Within r2SCAN with a full core hole, an O atom (neighbours Zn at 1.90 Å (which has 4 O), Zn at 1.91 Å (4 O), Zn at 1.92 Å (4 O); 2.16 Å from the defect) at an O vacancy (charge 0; the missing O was bonded to 2 In and 2 Zn; nearest metals Zn at 2.1 Å, Zn at 2.2 Å, In at 2.3 Å, In at 2.6 Å and Zn at 3.3 Å) in amorphous In-Zn-O with In:Zn = 1:2 (1 eV broadening, energy scale calibrated to ZnO's measured peak) (remark: not checked against measurements; a learned potential made the glass) is found to have a maximum cross-section σ_max of the 1st of 3 O K-edge absorption peaks of 0.78 Mb, a maximum cross-section σ_max of O K-edge absorption peak 2 of 3 of 0.74 Mb and an O K-edge XAS peak height (absolute cross section, 3rd of 3 peaks) of 0.62 Mb.